Computed values

1. Zr4RhCo [I422], Sc substituting for Zr, 1 in 16: PBEsol density of states within about 0.4 eV of the Fermi energy 1.234 states/eV per atom